Simulation summary

crystal	system	theory	remark	result
LaAlO3 (amorphous)	reaction La-O + NH3 → La-NH2 + H-O of one molecule with one La-O bond, at one 2.59 Å bond picked as typical, with the attacked La bonded to 7 O, and the leaving O to 1 Al and 3 La at angles of 92°, 99° and 102° to the bond, in the product	r2SCAN+rVV10	a learned potential made the glass; other bonds change too	partial charge of the attacked lanthanum from Bader analysis 2.16 e; Bader charge of the leaving oxygen -1.48 e; AIM charge on the nitrogen atom from the reactant molecule -1.50 e; Bader charge q(H) of the transferred atom 0.64 e
La2Si2O7 (amorphous)	reaction La-O + H2O → La-OH + H-O of one molecule with one La-O bond, at one 2.64 Å bond picked as typical, with the attacked La bonded to 8 O, and the leaving O to 1 Si and 3 La at angles of 94°, 98° and 113° to the bond, before the molecule comes	r2SCAN+rVV10	a learned potential made the glass	partial charge of the attacked lanthanum from Bader analysis 2.22 e; Bader charge of the leaving oxygen -1.56 e